Calculated properties

LAK on r²SCAN geometries gives an O atom (bonded to 1 Ga and 2 Zn; 3.27 Å from the defect) at an O vacancy holding two H (charge +2; as one H on metal and a hydroxyl; the missing O was bonded to 1 In, 1 Ga and 1 Zn; nearest metals Ga at 1.8 Å, In at 2.1 Å, Zn at 2.6 Å, Ga at 3.1 Å and Zn at 3.8 Å) in low-density a-InGaZnO4 model with ρ = 4.75 g·cm⁻³ (remark: such values missed their lab check; a learned potential made the glass) a quadrupole coupling C_Q of ¹⁷O of 4.56 MHz.
HSE06 on r²SCAN geometries predicts that an O atom (bonded to 2 In and 1 Ga; 3.52 Å from the defect) at an O vacancy holding one H (charge -1; as H on metal; the missing O was bonded to 3 In; nearest metals In at 1.7 Å, In at 1.9 Å, In at 2.4 Å, Ga at 3.4 Å and In at 3.4 Å) in non-crystalline In-Ga oxide of metal composition In:Ga = 1:1 (remark: such values missed their lab check; a learned potential made the glass; metals trap two of the electrons, and in HSE06 such forms are almost never as stable as charge +1) has a quadrupole coupling C_Q of ¹⁷O of 4.71 MHz.
r2SCAN meta-GGA gives an O atom (bonded to 2 In and 1 Ga; 2.68 Å from the defect) at an O vacancy (charge 0; the missing O was bonded to 1 In and 2 Ga; nearest metals Ga at 1.6 Å, Ga at 1.7 Å, In at 2.2 Å, In at 3.3 Å and Ga at 3.5 Å) in amorphous In-Ga oxide (In:Ga = 1:2) (remark: such values missed their lab check; a learned potential made the glass) a quadrupole coupling C_Q of ¹⁷O of 4.69 MHz and a field-gradient asymmetry η of 0.32.
r2SCAN meta-GGA predicts that an O atom (bonded to 1 In and 2 Ga; to 3 Ga without the defect; 4.00 Å from the defect) at interstitial H (charge -1; as a hydroxyl; nearest metals Ga at 2.5 Å, Ga at 2.5 Å, Ga at 2.7 Å, Ga at 3.0 Å and Ga at 3.1 Å) in non-crystalline In-Ga oxide of metal composition In:Ga = 1:5 (remark: such values missed their lab check; a learned potential made the glass; metals trap two of the electrons, and in HSE06 such forms are almost never as stable as charge +1; includes a lasting rearrangement of the glass) has a quadrupole coupling C_Q of ¹⁷O of -4.21 MHz and a field-gradient asymmetry η of 0.38.